DFT results

At the Vashishta (force field) level, a (0001) slab of quartz (silica) in P3221 (5.5 Å thin film) shows a surface energy of 0.36 J/m². When SiO2 (quartz, P3121) is measured, the mean surface energy is 0.78 J/m² (powder).